First-principles data

Calculations on an O atom (bonded to 2 In, 1 Ga and 1 Zn at 1.95 to 2.37 Å) in amorphous InGaZnO4 quenched at 3 K/ps (defect-free, quenched sample 1) with LAK on r2SCAN geometries (remark: such values missed their lab check; a learned potential made the glass) yield a quadrupole coupling C_Q of ¹⁷O of 1.42 MHz.